ordered MgTe0.25Se0.75 [R3m], Te interstitial / r2SCAN+rVV10 with HSE06 band edges (remark: further charges may be stable) / no-phonon line energy for hole trapping by the defect in charge state -2: 1.46 eV
Ga2Te2Se [Cc] / r2SCAN + SOC / undoped electrical conductivity over relaxation time along the third principal axis at 600 K: 7.3e-06 ×10¹⁸ per Ω m s
Ti4FeCo5 [P4/mmm] / r2SCAN + SOC / Fe orbital moment for magnetization along the c axis: 0.050 μB / orbital moment μL of Fe for spins parallel to the a axis: 0.052 μB
BaAu2Ga5 [Immm], 197Au Mössbauer spectrum / r²SCAN / quadrupole splitting ΔEQ of Au: 0.84 mm/s / EFG Vzz (Au): 7.86 ×10²¹ V/m² / asymmetry parameter of the electric field gradient at Au: 0.19
Co3AuAl4 [P4/mmm], Au-197 Mossbauer data / r²SCAN / quadrupole splitting ΔEQ of Au: 0.60 mm/s / EFG Vzz (Au): 5.63 ×10²¹ V/m² / asymmetry parameter of the electric field gradient at Au: 0.00
Mn(SO4)2 [P-1] / r2SCAN+U+rVV10 / rate of change of the band gap with pressure: 16.9 meV/GPa / calculated bandgap volume deformation potential αV: -0.47 eV / calculated slope of the minimum direct gap vs. ln(V/V0): -0.91 eV / volume dependence of the magnetic moment, ∂ln m/∂ln V: 0.17 / bulk modulus of elasticity: 27.9 GPa
TiV6Sn6 [P6/mmm] / r²SCAN / net magnetic moment μ: 0.04 μ_B/atom
U2ZrS6 [C2/m] / r2SCAN+rVV10 / net magnetic moment μ: 0.44 μ_B/atom
NiPt12In3 [P4/mmm] / r²SCAN / asymmetry parameter of the electric field gradient at Ni: 0.53
a-GaNbO4 gate dielectric on 4H-SiC / r2SCAN with hybrid band edges (remark: a learned potential made the glass; this method failed a lab check: barrier for electrons) / CBO (GaNbO4 relative to 4H-SiC): 0.039 eV
BiNiTeO6 [P-31c] / HSE / calculated electronic band gap: 0.36 eV
Ti4Co5Zn [P4/mmm] / r2SCAN + SOC / magnetocrystalline anisotropy K: -0.17 MJ/m³ / magneto-crystalline anisotropy energy E_MCA: -0.028 meV per magnetic atom
CsGd(SO4)2 [P-3] / r2SCAN + SOC / Gd orbital moment for magnetization along the c axis: 0.016 μB / orbital moment μL of Gd for spins parallel to the a axis: 0.016 μB
Pd2As [Cmc2_1], mobile electrons / r2SCAN + SOC (remark: The undoped crystal's own electrons and holes change the coefficient by 10 μV/K or more up to 10²¹ per cm³ at 300 K, up to 10²¹ at 600 K and up to 10²¹ at 900 K, and the second set's often at heavier doping and lower temperature too. Those values hang on the overlap, and on giving electrons and holes the same relaxation time. r2SCAN can close a real gap. HSE06 gives these bands no gap) / thermopower at 600 K for a doping level of 1e+20 cm⁻³: -5 uV/K
Fe2NiIr [Cmmm] / r2SCAN + SOC / magnetocrystalline anisotropy K: 1.36 MJ/m³
SrCaNF [R3m], F on N's site, in the growth that favours it most / r2SCAN with HSE06 band edges / E_form at the VBM (q = +2): -2.69 eV